According to r2SCAN+U, triclinic V2O3 in P-1 has a second-order elastic constant C44 of 72.9 GPa, a second-order elastic constant C55 of 79.9 GPa, a second-order elastic constant C66 of 70.5 GPa, a second-order elastic constant C14 of 6.0 GPa, a second-order elastic constant C15 of 14.7 GPa and a second-order elastic constant C16 of -1.4 GPa. At the r2SCAN meta-GGA level, cubic IrCrTi2 in Fm-3m shows a second-order elastic constant C11 of 319 GPa, a second-order elastic constant C12 of 123 GPa and a second-order elastic constant C44 of 79.2 GPa. According to r2SCAN meta-GGA, spinel Zr2CuS4 has a second-order elastic constant C11 of 136 GPa, a second-order elastic constant C12 of 74.0 GPa and a second-order elastic constant C44 of 34.7 GPa. At the r2SCAN meta-GGA level, Zr4AgSi4 in C2/m shows a second-order elastic constant C11 of 299 GPa, a second-order elastic constant C12 of 85.8 GPa, a second-order elastic constant C13 of 63.0 GPa, a second-order elastic constant C22 of 236 GPa, a second-order elastic constant C23 of 102 GPa and a second-order elastic constant C33 of 267 GPa. At the r2SCAN+U level, monoclinic Co4Gd2Ba2O11 in P2/m shows a second-order elastic constant C44 of 94.3 GPa, a second-order elastic constant C55 of 60.8 GPa, a second-order elastic constant C66 of 72.9 GPa, a second-order elastic constant C15 of 0.2 GPa, a second-order elastic constant C25 of -0.9 GPa and a second-order elastic constant C35 of 1.2 GPa. According to r2SCAN meta-GGA, monoclinic Al3Ag2Sr2 in C2/m has a second-order elastic constant C46 of 1.4 GPa. According to r2SCAN meta-GGA, tetragonal Zr2HfSc9 in P4/mmm has a second-order elastic constant C11 of 86.9 GPa, a second-order elastic constant C12 of 45.2 GPa, a second-order elastic constant C13 of 53.3 GPa, a second-order elastic constant C33 of 83.7 GPa, a second-order elastic constant C44 of 37.7 GPa and a second-order elastic constant C66 of 44.7 GPa. According to r2SCAN meta-GGA, Y6As2P3Se in C2/m has a second-order elastic constant C44 of 85.5 GPa, a second-order elastic constant C55 of 54.4 GPa, a second-order elastic constant C66 of 50.5 GPa, a second-order elastic constant C15 of 15.9 GPa, a second-order elastic constant C25 of -8.8 GPa and a second-order elastic constant C35 of -7.0 GPa. According to r2SCAN+rVV10, monoclinic La4Si4I3 in C2/m has a second-order elastic constant C46 of -7.4 GPa. At the r2SCAN meta-GGA level, YRu2Ga2B in P4/mmm shows a second-order elastic constant C11 of 379 GPa, a second-order elastic constant C12 of 85.9 GPa, a second-order elastic constant C13 of 67.8 GPa, a second-order elastic constant C33 of 282 GPa, a second-order elastic constant C44 of 66.9 GPa and a second-order elastic constant C66 of 114 GPa. At the r2SCAN meta-GGA level, orthorhombic SnRu2P in Pmmn shows a second-order elastic constant C11 of 219 GPa, a second-order elastic constant C12 of 119 GPa, a second-order elastic constant C13 of 170 GPa, a second-order elastic constant C22 of 384 GPa, a second-order elastic constant C23 of 97.1 GPa and a second-order elastic constant C33 of 272 GPa. According to r2SCAN+U+rVV10, triclinic C2H9FeNO7P2 in P-1 has a second-order elastic constant C45 of -1.7 GPa, a second-order elastic constant C46 of -2.4 GPa and a second-order elastic constant C56 of -5.2 GPa. According to r2SCAN meta-GGA, CaPd2Ge in Cmcm has a second-order elastic constant C11 of 101 GPa, a second-order elastic constant C12 of 51.3 GPa, a second-order elastic constant C13 of 71.1 GPa, a second-order elastic constant C22 of 111 GPa, a second-order elastic constant C23 of 30.9 GPa and a second-order elastic constant C33 of 152 GPa. According to r2SCAN meta-GGA, orthorhombic Ga3Ca2Si in Pmm2 has a second-order elastic constant C44 of 32.0 GPa, a second-order elastic constant C55 of 64.2 GPa and a second-order elastic constant C66 of 32.2 GPa. At the r2SCAN meta-GGA level, monoclinic ordered Hf0.5Ti2.5C2 in C2/m shows a second-order elastic constant C46 of 1.9 GPa. At the r2SCAN+rVV10 level, orthorhombic H3O4N in Pna2_1 shows a second-order elastic constant C11 of 27.9 GPa, a second-order elastic constant C12 of 10.2 GPa, a second-order elastic constant C13 of 3.0 GPa, a second-order elastic constant C22 of 31.5 GPa, a second-order elastic constant C23 of 10.2 GPa and a second-order elastic constant C33 of 56.6 GPa.